DFT results

Formula	System	Theory	Remark	Result
Mg/Si co-substituted wurtzite GaN with cation-site fractions of 16.7% Mg and 16.7% Si	film orientation (0001), -2% biaxial strain, single quasi-random Ga32Mg8Si8N48 supercell, lowest unconstrained path located for switching 48 formula units	HSE06 on r2SCAN+rVV10 geometries	-	theoretical energy gap (at the transition state) 3.18 eV
amorphous GaZnO_x (Ga/Zn = 2/1)	O atom (bonded to 2 Ga and 1 Zn; 3.23 Å from the defect) at interstitial H (charge +1; as a hydroxyl; nearest metals Ga at 2.4 Å, Ga at 2.6 Å, Zn at 2.6 Å, Ga at 2.6 Å and Zn at 3.2 Å)	HSE06 on r2SCAN geometries	such values missed their lab check; a learned potential made the glass	¹⁷O quadrupole coupling C_Q (eQV_zz/h) 5.69 MHz
adsorbate-free Si(001)-(2x1)	band of the wag of SiH2 bonded to two Si (mixed with the twist of SiH2 bonded to two Si; one mode per cell) at the reacting site after the step Si2H6(g) → Si2H5* + H* (at the two atoms of one dimer (bare Si and bare Si)), cell covering 2.4 square nanometres	rev-vdW-DF2	not checked against measurements; the product may have lower forms	integrated IR absorption intensity per cell, polarised along the surface normal 1.9 km/mol
a-SiO2 with 4.1 surface OH sites per nm²	band of the O-H stretch of hydrogen-bonded OH bonded to Si (one mode per cell) at the reacting site before the step O-H* + O-Ru(C5H5)* → (O)2Ru* + CpH (earlier: RuCp2 binds at O-H and loses Cp as CpH), cell covering 1.5 square nanometres	rev-vdW-DF2	such values missed their lab check in r2SCAN+rVV10; one small patch, and a learned potential made the glass	ν̃_harm 3347 cm-1